First-principles data

GaIrLi$_2$(1 1 0) surface (F$\bar{4}$3m, cubic), t$_{film}$ = 10.5 Å by DFT (r2SCAN) => electronic density of states near the Fermi level (within about 0.2 eV) 0.311 states/eV per atom
ordered Ge$_{1.5}$Si$_{1.5}$N$_4$ (P$\bar{6}$, hexagonal), neutral vacancy on the N sublattice (next to 3 Ge), 28 atoms per supercell, pure elements as reference by MACE-MPA-0 (machine-learned potential) => formation energy E$_f$ 2.27 eV